1. cubic ruthenium monosilicide in Pm-3m, #221, vacancy-mediated migration of potassium, substitutional on the Ru site, paired with V_Ru: DFT-r2SCAN q_Bader(K) at the transition state 0.48 e, magnetic moment of K at the transition state 0 μ_B, relaxation volume at the saddle point 19.6 Å^3, shortest K–Si separation in the transition-state geometry 2.57 angstrom, shortest K–Ru separation in the transition-state geometry 2.93 angstrom